First-principles data

[r2SCAN] CaAg₄In (space group F4̄3m, #216): ΔEf = -0.2 eV/atom
[HSE06] RbCr₄TiSe₈ (space group C2/m, #12): computed band gap = 0.8 eV